optB88-vdW//rev-vdW-DF2 gives the reaction Ru(Me-amd)2(CO)2* + O* → Ru(Me-amd)2(CO)* + CO2* on Ru(0001) (Me-amd: N,N'-dimethylacetamidinate) (remark: the same calculation in rev-vdW-DF2 missed its lab check; the saddle is only one stage's, and another may be higher; a lower path, on which other bonds change too, may exist; the barrier may be far too high, as the path may not begin at the reactant's lowest pose; DFT didn't follow the whole path) a transition-state energy relative to the separately adsorbed reactants of 2.19 eV.
PBEsol ΔSCF on r2SCAN+rVV10 geometries gives a surface Si atom (bonded to 4 N, and to N of the adsorbate; 1.5 Å below the adsorbate-free surface's top heavy atom) beside intact adsorbed aniline on amorphous Si₃N₄ slab with 4.3 F/nm² and 4.3 NH/nm² on its surface (θ = 0.86 nm⁻²) (remark: its lab check passed, but had no case like this; one small patch, and a learned potential made the glass; the surface is metastable, as it has a lower form) a Si 2p3/2 BE (vs. E_vac of the adsorbate-free surface, one-point calibration to experiment) of 106.86 eV and a Si 2p3/2 core-level shift with respect to the substrate line of 0.00 eV.
ωB97M-V//r2SCAN+rVV10 predicts that the ligand transfer F* + SiCl(CH3)3 → Cl* + SiF(CH3)3, which hands Cl to a top Ga atom (originally bonded to 5 F) on fivefold-coordinated site on GaF₃(01-12) (simulation cell with a 2.01 nm² cross-section parallel to the surface) (remark: not checked against measurements; the ligand ends on another atom) has a ΔE_rxn (separated reactants → separated products) of -0.64 eV and a reaction energy of the product desorption step of 0.91 eV.
HSE06 ΔSCF on r2SCAN+rVV10 geometries gives an O atom (bonded to H and C, and to Cu of the surface; donating an H bond to O) of intact adsorbed EtOH on pristine Cu₂O(111) (θ = 0.81 nm⁻²) (remark: its lab check passed, but had no case like this; another termination may be more stable; the surface is metastable, as it has a lower form; includes a rearrangement of the slab) an O 1s BE (vs. E_vac of the adsorbate-free surface, one-point calibration to experiment) of 538.72 eV and an O 1s core-level shift with respect to the substrate line of 3.05 eV.
HSE06 on r2SCAN geometries predicts that He_i at the 90° C-core Shockley partial in the basal plane of CSi (space group P6₃mc, no. 186) (4H polytype, Burgers vector 1/3⟨1-100⟩, line along ⟨11-20⟩, glide plane (0001), core structure: glide set, with the single-period reconstruction, one defect per 12.3 Å of line) (remark: the same calculation in r2SCAN missed its lab check in Si; the clean core has a lower form, which was corrected for) has a segregation energy to the dislocation for charge state 0, sign chosen so that positive means attraction of 0.66 eV.
RPBE on r2SCAN geometries predicts that K diffusion via vacancies in CTa (space group Fm-3m, no. 225) (substitutional on the Ta site, paired with V_Ta) (remark: not checked against measurements) has an Eb(solute–vacancy), with Eb > 0 for attraction of -0.13 eV.
HSE06//r2SCAN+rVV10 predicts that initially bare monoclinic HfO2(-111), after adsorbing 5.3 HF per nm² (1.31 nm² cell) (remark: a rebuilt layer, which a real surface needn't reach) has a vacuum-referenced VBM of the slab's upper half of -8.10 eV and an E_LUMO − E_vac for the upper half of the slab of -2.15 eV.
DLPNO-CCSD(T)/CBS//B3LYP-D4 plus ωB97M-V/SMD solvation gives Si-Br bond scission by HF in the halogen-etched Si model cluster Si(SiH₃)₃-Br in water (3 extra explicit H2O, [etchant] = 1 M, associative pathway) (remark: this method missed its lab check) a ΔG‡ at 25 °C (maximum rise in G from the reactants or any prior minimum) of 43.8 kJ/mol and a log10(k_Eyring/s⁻¹) per bond at 25 °C with 1 mol/L etchant of 5.1.
rev-vdW-DF2//r2SCAN+rVV10 predicts that a neutral Cd atom on Ga's site in clean GaSb(110) (1.58 nm² cell) (remark: r2SCAN+rVV10 missed its lab check) has a ΔE_seg(L6→L1, the top layer), negative for favourable segregation of -0.23 eV, a segregation energy from the 6th to the 2nd atomic layer, negative if favorable of -0.20 eV, an E_seg(6→3), negative = favourable of 0.00 eV and a segregation energy to the 4th atomic layer from the 6th (negative = energetically favored) of -0.01 eV.
HSE06 on r2SCAN geometries predicts that an In atom (bonded to 6 O at 2.12 to 2.34 Å) in a-In-Zn-O (cation ratio In:Zn = 2:1) (non-defective cell, melt-quench realization 7) (remark: such values missed their lab check, which had only other elements; a learned potential made the glass) has a C_Q(¹¹⁵In) of 182 MHz.
LAK on r2SCAN geometries gives an O atom (bonded to 1 In and 2 Ga; 2.20 Å from the defect) at interstitial H (charge -1; as a hydroxyl; nearest metals Ga at 2.3 Å, Ga at 2.6 Å, Zn at 2.6 Å, Ga at 2.7 Å and In at 2.9 Å) in amorphous phase of In-Ga-Zn-O with 3:2:1 cation stoichiometry (remark: such values missed their lab check; a learned potential made the glass; it may ionize in a larger cell; metals trap two of the electrons, and in HSE06 such forms are almost never as stable as charge +1) an oxygen-17 quadrupolar coupling C_Q of 3.25 MHz.
r2SCAN predicts that a complex of a Sc-on-Ga substitution and interstitial F in GaN (net spin moment: 0 μB for charge +1, 1 μB for charge 0) (remark: the same atoms are lower as another defect; one charge is never the lowest (negative U); one charge would lose its carrier to a band) has a mass-weighted atomic displacement between the relaxed +1 and 0 charge states of 6.13 amu^½ Å and a largest atomic displacement between the +1 and 0 charge states of 1.21 Å.
r2SCAN gives held-flat layered hexagonal AlN with As on the anion site at 2.08% occupancy (Al₄₈N₄₇As supercell, zero stress) (remark: the same calculation in HSE06 missed its lab check) a calculated electronic band gap (counting any defect levels) of 3.56 eV.
RPBE//r2SCAN+rVV10 gives the reaction O-AlMe2* + H2 → O-AlHMe* + CH4 (co-reactant's ligand exchange; following O-H* + AlMe3 → O-AlMe2* + CH4; the grafted Al is bonded to one O and one OH of the surface) on low-cristobalite SiO₂(101) carrying 4.9 single (Q³) SiOH groups per 100 Å² (calculated in a cell of 1.63 square nanometers) (remark: not checked against measurements; includes a rearrangement after desorption) an energy cost of releasing the product molecule from the surface into the gas phase of -0.62 eV.
r2SCAN+rVV10 predicts that polar orthorhombic (Pca21) Hf0.5Zr0.5O2 with Mg on 3.12% of the cation sites and compensating vacancies on 1.56% of the O sites (clamped to the polar phase's (001) plane at +1% biaxial strain, in its own lowest orientation, one quasi-random Zr16Hf15MgO63 cell) (remark: not checked against measurements) has an energy relative to the polar orthorhombic Pca2_1 film of -5.6 meV per formula unit.
r2SCAN predicts that a Ga atom (bonded to 4 O; 3.69 Å from the defect) at an O vacancy (charge +2; the missing O was bonded to 3 Ga; nearest metals Ga at 1.8 Å, Ga at 2.0 Å, Ga at 2.4 Å, Ga at 3.2 Å and Ga at 3.2 Å) in a-Ga-Zn-O (cation ratio Ga:Zn = 5:1) (remark: not checked against measurements; a learned potential made the glass; without the cell's charged background, about 0.2 eV higher per unit of positive charge; with the core hole its sign may differ) has a Ga 1s binding energy shift without final-state effects, relative to the Ga average in the defect-free film of 0.31 eV and a Ga 1s BE shift (initial state only, same atom, defective minus pristine) of 0.14 eV.